Computed values

When S replacing Mo at the coincidence heterointerface of the tetragonal polymorph of MoSi2, (110) face, and the N-terminated (0001) face of WC-prototype TaN (solute coverage 1 atom per 0.71 nm², 4:9 coincidence cell, 0.1° rotation, TaN strained 2.8% and 2.5%) is calculated with r2SCAN (remark: not checked against measurements; an idealized interface, with no sites tried inside the TaN; the fracture surfaces are metastable; the host has moments that may be an artifact), the E_seg^surf for solute left on TaN after separation (reference: substitutional site in bulk MoSi2, negative if bound) is -7.99 eV.
We ran r2SCAN molecular dynamics on one impact of a neutral 35 eV Ar atom on initially clean buckled-dimer Si(100)-p(2×2) with 13.5 F atoms added per nm² (normal impact, in-plane distance from the aim point 0.72 Å for F (height 1.0 Å) and 1.81 Å for Si (depth 0.2 Å), sample at 0 K, depths referenced to the topmost host atom, negative outward) (remark: one trajectory, not a mean) and found that its distance between the projectile and the closest atom at time 32.2 fs is 2.07 angstrom, its distance between the projectile and the closest atom at time 42.5 fs is 1.91 angstrom, its distance between the projectile and the closest atom at time 77.8 fs is 2.52 angstrom, its distance between the projectile and the closest atom at time 129.4 fs is 2.63 angstrom, its distance between the projectile and the closest atom at time 198.4 fs is 3.02 angstrom and its distance between the projectile and the closest atom at time 258.4 fs is 3.20 angstrom.
We ran rev-vdW-DF2//r2SCAN+rVV10 on the etch step (*O)2SiF2 + HCl(g) + NH3(g) → (*O)SiClF2 + *OH + NH3(g) (HCl breaking the Si-O back bond, with NH3 as the proton's relay; once the site has reacted with 1 HF) on α-cristobalite SiO2(101) with 4.9 single silanols per nm² (1.63 nm² cell) (remark: r2SCAN+rVV10 missed its lab check on barriers; a better way to the gas may need less; a higher saddle may lie on the way; a proton is already shared or passed in the adsorbed state; the saddle covers only a later part of the step) and found that its maximum energy increase from any state to any later state along the reaction path, counting desorption is 2.03 eV.
We ran BEEF-vdW on rev-vdW-DF2 geometries on an ordered monolayer of the carboxylic acid C7H5F9O2 (R-COOH → RCOO* + H*, R = 1H,1H,2H,2H-perfluorohexyl, H* on a surface anion) on pristine (001) facet of monoclinic-phase WO3 (coverage 3.69 molecules nm⁻², 2 per surface cell) (remark: this kind of calculation missed its lab check; such changes were mostly too negative; protons moved, so the layer isn't quite the equation's product) and found that its surface-dipole contribution to the work function change on coating (vacuum-level step, no band bending) is -0.62 eV.
When F adatom on Al/Ir-terminated IrAl(110) with 15.6 Al per nm² preadsorbed (A = 1.02 nm²) is calculated with r2SCAN+rVV10//rev-vdW-DF2 (remark: the same calculation in rev-vdW-DF2 missed its lab check on clean surfaces; the surface itself rearranges), the energy of adsorption (negative = exothermic) is -5.27 eV and the weakening of adsorption relative to the clean surface (positive if weaker) is -0.99 eV.
When initially bare AlN(10-10), after adsorbing 6.5 F per nm² (0.93 nm² cell) is calculated with r2SCAN+rVV10 (remark: a rebuilt layer, which a real surface needn't reach), the ΔV_vac relative to the unmodified surface, referenced to the bulk-like potential in the slab interior is 1.68 eV.
We ran ωB97X-D3(BJ) on the transition state of the gas-phase abstraction Rh(EtCp)(CO)2 + OH → Rh(cyclo[C(CHCH3)CHCHCHCH])(CO)2 + H2O (doublet-state reaction) and found that its modulus of the imaginary frequency ω‡ is 1694 cm⁻¹, its Rh···O separation in the additional bonding contact between the reactants is 2.45 angstrom, its order of the additional rhodium-oxygen bond between the two reacting species from Mayer analysis is 0.31, its Hirshfeld partial charge summed over the first reactant's atoms is 0.24 e and its sum of atomic spin populations over the first reactant is 0.77.
We ran RPBE//r2SCAN+rVV10 on the reaction N-Zr(NMe2)3* + NH3 + NH3 → N-Zr(NH2)(NMe2)2* + HNMe2 + NH3 (co-reactant's ligand exchange; following N-H* + Zr(NMe2)4 → N-Zr(NMe2)3* + HNMe2; the grafted Zr is bonded to one NH and one NH2 of the surface) on β-Si3N4(0001) terminated with 6.0 NH2 and 6.0 NH groups per nm² (simulation cell of area 1.50 nm²) (remark: not checked against measurements; includes a rearrangement of the surface) and found that its joint adsorption energy of both molecules before reaction, negative if bound is -0.29 eV.
When GaMe3 adsorbed on InP(100)-(2×2), ending in P dimers with one H each (coverage 0.72 per nm², reacted: split into GaC2H6 (on P) and CH3 (on P), 1 Ga-C bond opened) is calculated with rev-vdW-DF2//r2SCAN+rVV10 (remark: not checked against measurements; other products may be lower), the energy of reactive adsorption from the gas phase, negative for exothermic adsorption is -1.82 eV.
When polar o-HfO2 co-doped on the cation sublattice with La (6.25%) and V (6.25%) (cell and ions relaxed to zero stress, single Hf28La2V2O64 SQS cell, single-domain state, 1 along the long axis, 3 along P measured from the fluorite phase) is calculated with PBEsol (remark: not checked against measurements; functionals disagree widely), the piezoelectric stress constant e33 is -1.32 C m⁻².
We ran ωB97M-V/C-PCM//B3LYP-D4 on Si–N bond rupture upon HF attack on the silicon nitride model compound SiF3-NHSiF3 in aqueous media (associative attack at 1 molar etchant, with 3 more water molecules included explicitly) (remark: this method missed its lab check; ωB97M-V's Si-N barriers are far below those from measured etch rates) and found that its Gibbs free energy barrier at 25 °C (largest rise from the reactants or any preceding minimum) is 31.7 kJ mol⁻¹ and its log10 k (Eyring, per bond, k in s⁻¹, 25 °C, 1 M etchant) is 7.2.
We ran r2SCAN on HSE06 geometries on the silicon–vacancy complex (Si(Hf)–V(O)) in HfO4Zr in Pc, No. 7 (polar orthorhombic phase, Hf and Zr in alternate (001) planes, charge -1, spin 1/2, on the O site with 2 Hf and 1 Zr at a mean 2.11 Å, about C1 symmetry, nucleus: O with 2 Zr at 2.07 to 2.12 Å and 1 Hf at 2.13 Å, 2.77 Å from the atom with the most spin) (remark: the sign means little, as η is near 1) and found that its ¹⁷O quadrupolar coupling constant CQ is -1.27 MHz.
We ran optB88-vdW//rev-vdW-DF2 on the reaction Al(CH3)3Cl* → Al(CH3)3* + Cl* on Al-terminated Al3Ta(110) precovered with 8.6 C per nm² (1.4 nm² cell) (remark: the same calculation in rev-vdW-DF2 missed its lab check on clean surfaces' barriers; the surface itself rearranges; the layer rearranges into a lower form than its reference; the layer has a lower arrangement that the search missed; counts from the reactant's rearranged layer; may include a further rebuilding of the surface) and found that its activation energy (Ea) relative to the adsorbed reactant state is 0.40 eV.
When an unsupported 4.09-nm-thick nanosheet with (110) faces, made of Si2W in I4/mmm, No. 139 (18 atomic layers thick, [1-1-1] transport at 300 K, states projected onto atom-centered spheres) is calculated with r2SCAN, the G_layer/G_total (ballistic, layer 1 from the top, W/Si) is 19.8 %, the G_layer/G_total (ballistic, layer 2 from the top, W/Si) is 5.6 %, the G_layer/G_total (ballistic, layer 3 from the top, W/Si) is 4.5 %, the G_layer/G_total (ballistic, layer 4 from the top, W/Si) is 3.7 %, the G_layer/G_total (ballistic, layer 5 from the top, W/Si) is 3.1 % and the G_layer/G_total (ballistic, layer 6 from the top, W/Si) is 3.0 %.
When a C atom (bonded to 3 H and Al; C-Al 1.99 Å) of intact adsorbed AlMe3 on amorphous HfO2 with 6.7 F atoms/nm² (coverage 0.84 × 10¹⁴ cm⁻²) is calculated with r2SCAN on r2SCAN+rVV10 geometries (remark: one small patch, and a learned potential made the glass; the surface is metastable, as it has a lower form), the ground-state QTAIM charge of C is -0.72 e, the atoms-in-molecules (AIM) charge on C with the core vacancy present and its charge counted is -1.37 e and the number of electrons gained by the adsorbate on core-hole formation from Bader analysis, which overestimates the charge transfer is 0.11.
When a Br atom (bonded to In of the surface) of reacted HBr (split into Br (on In) and H (on As)) on bare, unpassivated (110) In0.5Ga0.5As (coverage 0.69 × 10¹⁴ cm⁻²) is calculated with PBEsol ΔSCF on r2SCAN+rVV10 geometries (remark: not checked against measurements; the alloy is an ordered stand-in; other products may be lower), the Br 3d5/2 binding energy shift relative to Br bonded to H in gas-phase HBr is -4.46 eV.